## Zn-Al compound Zn<sub>7</sub>Al (Fm-3m, no. 225), neutral Al vacancy, 32-atom cell, Al-rich
HSE06 results
remark: doubtful: it includes the strain energy of another functional's geometry
energy of formation: 0.3 eV

## sodium beryllium arsenide NaBe<sub>4</sub>As<sub>3</sub> (R-3m, no. 166), neutral As vacancy (4-fold site), 32-atom cell, from the pure elements
PBEsol results
energy of formation: 3.0 eV

## Ni5GeSi (P4/mmm), neutral Ge vacancy, 28-atom cell, from the pure elements
HSE06 results
remark: doubtful: it includes the strain energy of another functional's geometry
energy of formation: 4.2 eV

## rock-salt scandium mononitride, neutral Sc vacancy, 32-atom cell, Sc-rich
rev-vdW-DF2 results
remark: doubtful: it includes the strain energy of another functional's geometry
energy of formation: 9.5 eV

## Sn<sub>4</sub>GeSe<sub>10</sub> (P-3m1, no. 164), neutral interstitial Li atom, 45-atom cell, from the pure elements
MACE-MPA-0+D3(BJ) (machine-learned potential) results
energy of formation: -2.0 eV

## zirconium tantalum selenide Zr<sub>3</sub>TaSe<sub>8</sub>, neutral Zr vacancy (site 2 of 2) in a sheet, 36-atom cell, from the pure elements
optPBE-vdW results
remark: doubtful: it includes the strain energy of another functional's geometry
energy of formation: 5.6 eV

## Ga2Al2BAs5 (R3m), neutral Ga vacancy (site 2 of 2), 40-atom cell, from the pure elements
PBEsol results
remark: doubtful
energy of formation: 2.7 eV

## L12 AgCu3 (Pm-3m), neutral Ag vacancy, 32-atom cell, Ag-rich
MACE-MPA-0 (machine-learned potential) results
energy of formation: 1.0 eV

## Mg-In-Al compound MgInAl (I4mm, no. 107), neutral Al vacancy, 27-atom cell, from the pure elements
PBEsol results
energy of formation: 0.2 eV

## barium yttrium gold oxide Ba<sub>2</sub>YAuO<sub>6</sub> (Fm-3m, no. 225), neutral Y antisite on the Au site, 40-atom cell, from the pure elements
r2SCAN results
energy of formation: -5.3 eV

## Mg3Cd2HgTe6 (Cm), neutral Cd vacancy (site 1 of 2), 36-atom cell, from the pure elements
AM05 results
remark: doubtful: it includes the strain energy of another functional's geometry
energy of formation: 2.8 eV

## La-Sn-Bi compound La<sub>3</sub>Sn<sub>4</sub>Bi (I4/mcm, no. 140), neutral Bi vacancy, 32-atom cell, from the pure elements
PBEsol results
energy of formation: 1.6 eV

## W-Mo compound W<sub>3</sub>Mo (P4/mmm, no. 123), neutral interstitial O atom, 32-atom cell, from the pure elements
r²SCAN+D3(BJ)-ATM results
energy of formation: 0.5 eV

## thallium gold sulfide Tl<sub>2</sub>Au<sub>4</sub>S<sub>3</sub> (Pmmn, no. 59), neutral S antisite on the Au site (site 1 of 2), 36-atom cell, from the pure elements
r²SCAN+D3(BJ) results
energy of formation: 1.3 eV

## Cs3GeF7 (P4/mbm), neutral Cs vacancy (10-fold site), 44-atom cell, from the pure elements
PBEsol results
energy of formation: 5.7 eV

## In<sub>5</sub>GaPSb<sub>5</sub> (Cm, no. 8), neutral Sb vacancy (site 2 of 5), 36-atom cell, from the pure elements
MS1 results
remark: doubtful: it includes the strain energy of another functional's geometry
energy of formation: 2.0 eV

## Cd<sub>6</sub>SSe<sub>3</sub>Te<sub>2</sub> (Pm, no. 6), neutral Cd vacancy (site 5 of 6), 24-atom cell, from the pure elements
SCAN results
remark: doubtful: it includes the strain energy of another functional's geometry
energy of formation: 3.3 eV

## Mg-Ni-Ga compound Mg<sub>3</sub>Ni<sub>2</sub>Ga (Fd-3m, no. 227), neutral Mg antisite on the Ni site, 24-atom cell, from the pure elements
r2SCAN results
energy of formation: 1.2 eV

## barium ruthenium rhodium phosphide BaRuRhP<sub>2</sub> (I-4m2, no. 119), neutral interstitial B atom, 25-atom cell, from the pure elements
PET-OMAD-S (machine-learned potential) results
energy of formation: 1.2 eV

## Ba-Sr-Zn-Al compound BaSrZnAl (R3m, no. 160), neutral interstitial O atom, 28-atom cell, from the pure elements
r2SCAN results
energy of formation: -5.0 eV

## cubic Laves phase YbFe<sub>2</sub>, neutral Fe vacancy, 24-atom cell, Yb-rich
r2SCAN results
remark: doubtful: it includes the strain energy of another functional's geometry
energy of formation: 1.1 eV

## Fe-Pd compound FePd<sub>3</sub> (I4/mmm, no. 139), neutral Fe antisite on the Pd site (site 3 of 3), 32-atom cell, Pd-rich
HSE06 results
remark: doubtful: it includes the strain energy of another functional's geometry
energy of formation: 1.0 eV

## D022 niobium trialuminide (I4/mmm, no. 139), neutral Al antisite on the Nb site, 36-atom cell, Nb-rich
PBEsol results
energy of formation: 3.6 eV

## scandium indium nitride Sc<sub>2</sub>In<sub>3</sub>N<sub>5</sub> (R3m, no. 160), neutral In vacancy (site 1 of 3), 30-atom cell, from the pure elements
AM05 results
remark: doubtful: it includes the strain energy of another functional's geometry
energy of formation: 6.4 eV